Calculated properties

With r²SCAN+rVV10 with HSE06 band edges, we obtain for P63/m AcCl3(10-10) on P41212 TeO2(100) a valence band lineup (AcCl3 measured from TeO2) of -0.203 eV and a conduction band lineup (AcCl3 measured from TeO2) of 1.95 eV.

With r²SCAN+rVV10 with HSE06 band edges, we obtain for the C2/m MgV2O6(001)/C2/m ZnV2O6(001) heterointerface, fit 2 a valence band lineup (MgV2O6 measured from ZnV2O6) of -0.242 eV and a conduction band lineup (MgV2O6 measured from ZnV2O6) of 0.155 eV.

Calculations on Fm-3m NiO(100) on Pm-3m BaSnO3(100) with r²SCAN+rVV10 with HSE06 band edges yield a valence band lineup (NiO measured from BaSnO3) of 1.33 eV and a conduction band lineup (NiO measured from BaSnO3) of 3.37 eV.

Calculations on Fm-3m NaI(100) on I41/a SrAu2O4(112) with r²SCAN+rVV10 with HSE06 band edges yield a valence band lineup (NaI measured from SrAu2O4) of -0.0254 eV and a conduction band lineup (NaI measured from SrAu2O4) of 1.31 eV.

Calculations on P63/m Si3N4(10-10) on R-3m Bi2Te3(0001), fit 2 with r²SCAN+rVV10 with HSE06 band edges yield a valence band lineup (Si3N4 measured from Bi2Te3) of -1.16 eV and a conduction band lineup (Si3N4 measured from Bi2Te3) of 4.37 eV.

Calculations on the C2/m As2Te3(100)/Fm-3m K2Te(111) heterointerface with r²SCAN+rVV10 with HSE06 band edges yield a valence band lineup (As2Te3 measured from K2Te) of -0.0180 eV and a conduction band lineup (As2Te3 measured from K2Te) of -2.13 eV.

Calculations on the Pm-3m KZnF3(100)/Pm-3m SrZrO3(100) heterointerface with r²SCAN+rVV10 with HSE06 band edges yield a valence band lineup (KZnF3 measured from SrZrO3) of -2.12 eV and a conduction band lineup (KZnF3 measured from SrZrO3) of -0.589 eV.

With r²SCAN+rVV10 with HSE06 band edges, we obtain for the Fd-3m Si(111)/Pmn21 Cu2MgSiSe4(010) heterointerface a valence band lineup (Si measured from Cu2MgSiSe4) of 0.883 eV and a conduction band lineup (Si measured from Cu2MgSiSe4) of -0.118 eV.

With r²SCAN+rVV10 with HSE06 band edges, we obtain for Fm-3m NaCl(110) on Fd-3m La2Zr2O7(110) a valence band lineup (NaCl measured from La2Zr2O7) of -0.758 eV and a conduction band lineup (NaCl measured from La2Zr2O7) of 0.381 eV.

Calculations on the P-3m1 MgI2(0001)/P21/m V2O5(001) heterointerface with r²SCAN+rVV10 with HSE06 band edges yield a valence band lineup (MgI2 measured from V2O5) of 2.38 eV and a conduction band lineup (MgI2 measured from V2O5) of 3.68 eV.

Calculations on the Fd-3m MgAl2O4(110)/I4mm BaSrTi2O6(100) [perovskite (110)] heterointerface with r²SCAN+rVV10 with HSE06 band edges yield a valence band lineup (MgAl2O4 measured from BaSrTi2O6) of -0.457 eV and a conduction band lineup (MgAl2O4 measured from BaSrTi2O6) of 3.51 eV.

With r²SCAN+rVV10 with HSE06 band edges, we obtain for the P63mc GaN(10-10)/Cmc21 Zn2PN3(100) heterointerface a valence band lineup (GaN measured from Zn2PN3) of -0.209 eV and a conduction band lineup (GaN measured from Zn2PN3) of -1.22 eV.